Simulation summary

Sr2Zn3AlSi4 (P-4m2)
functional: DFT-r2SCAN
formation energy: -0.31 eV per atom

CsAgPtBr6 (P312, #149)
functional: r2SCAN+rVV10 shifted to the HSE06 gap
static refractive index n(0): 2.00
high-frequency dielectric constant: 3.99
refractive index at a wavelength of 589 nm: 2.25
birefringence Δn at long wavelengths: 0.067
birefringence at a wavelength of 589 nm: 0.213
photon energy at which the direct absorption coefficient reaches 1 μm⁻¹: 2.21 eV